Calculated properties

Crystal & Symmetry & Case & Method & tin isomer shift referenced to SnO$_{2}$ or CaSnO$_{3}$ [mm/s] & ΔE$_{Q}$(Sn) [mm/s] & Principal EFG component V$_{zz}$ at the Sn site [×10²¹ V/m²] & Sn-site field-gradient asymmetry parameter \\
\hline
tin hypothiodiphosphate (Sn$_{2}$P$_{2}$S$_{6}$) & R-3 & 119Sn Mössbauer spectrum & r2SCAN+rVV10 & 4.02 & -0.02 & 0.23 & 0.00 \\